First-principles data

Task: estimate the r2SCAN+U+rVV10 result for NaCaVCl6 (P-31c).
Answer: VB effective density of states at room temperature 6.6e+20 per cm³, VB1–VB2 splitting in the spin channel of the VBM 0.00 eV and splitting between the highest spin-up and highest spin-down valence states 0.79 eV

Task: estimate the r2SCAN result for Sr5Ir2Ga5 (C2/m).
Answer: Fermi-level DOS projected onto Sr 4d orbitals (per eV per Sr atom) 0.48, Fermi-level DOS projected onto Ir 5d orbitals (per eV per Ir atom) 0.50, Fermi-level DOS projected onto Ga 4s orbitals (per eV per Ga atom) 0.035 and Fermi-level DOS projected onto Ga 4p orbitals (per eV per Ga atom) 0.84